Computed values

Crystal & Space group & Theory & Remark & C11 [GPa] & C12 [GPa] & C13 [GPa] & C33 [GPa] & C44 [GPa] \\
\hline
YCu₅Te & P4/mmm, #123 & PET-OMat-S (machine-learned potential) & - & 73.18 & 74.83 & 65.46 & 128.7 & -19.74 \\
ordered Hg₀.₅Cd₀.₂₅Zn₀.₂₅O & I4̄2m, #121 & GGA-PBEsol & doubtful: the cell is unstable against strain in DFT & 113.1 & 102.3 & 106.4 & 128.0 & -33.45 \\
Rb₂LiIrBr₆ & P3̄m1, #164 & PET-OMat-S (machine-learned potential) & - & 19.11 & 5.43 & 0.79 & 18.93 & 0.47 \\
KRb₂InCl₆ & R3̄, #148 & PET-OMAD-S+D3(BJ) (machine-learned potential) & - & 34.47 & 21.59 & 13.44 & 20.69 & -0.75 \\
SrLiO₂ & P4/mmm, #123 & GGA-PBEsol & doubtful: the cell is unstable against strain in DFT & 158.8 & 64.31 & 37.48 & 177.1 & 37.62 \\
Mo₃Al₂Cu₃ & P4̄m2, #115 & GGA-PBEsol & doubtful: the cell is unstable against strain in DFT & 169.6 & 223.5 & 162.5 & 229.4 & 68.67 \\
Na₂SnSTe₂ & P3m1, #156 & HSE & - & 32.83 & 38.47 & 18.19 & 52.08 & 15.74 \\
In₃WTe₂ & I4/mmm, #139 & GGA-PBEsol & doubtful: the cell is unstable against strain in DFT & 64.66 & 103.4 & 26.49 & 24.38 & 13.76 \\